First-principles data

Formula  System  Method  Remark  Quadrupole coupling C_Q of ⁷¹Ga [MHz]  Field-gradient asymmetry η
amorphous form of InGaZnO$_{4}$  Ga atom (bonded to 4 O; 3.32 Å from the defect) at interstitial H (charge -1; as a hydroxyl; nearest metals Ga at 2.4 Å, Ga at 2.4 Å, Zn at 2.6 Å, Zn at 3.1 Å and Zn at 3.1 Å)  DFT (r2SCAN)  such values missed their lab check; a learned potential made the glass; metals trap two of the electrons, and in HSE06 such forms are almost never as stable as charge +1; includes a lasting rearrangement of the glass  14.4  0.03